At the PET-OMat-S (machine-learned potential) level, tetragonal Ru2RhAl in P4/mmm (remark: without LO-TO splitting) shows a maximum zone-center phonon frequency (no LO-TO splitting) of 298 cm⁻¹.